bare (0001)-oriented cobalt surface, surface Co atom (bonded to 9 Co, and to Cl of the adsorbate; 0.1 Å above the adsorbate-free surface's top heavy atom; one of 7 alike) beside the adsorbed product of the step MoCl4* → MoCl3* + Cl* (earlier: MoCl5 dissociates at its bond to Cl), surface coverage 1.19 nm⁻² by PBEsol ΔSCF on r²SCAN+rVV10 geometries (remark: its lab check passed, but had no case like this; its calibration, in a metal, may not carry over; the product may have lower forms; about the mean of a spin-split line) → core-level Co 2p3/2 binding energy (from the Fermi level, calibrated to one measured line) 778.14 eV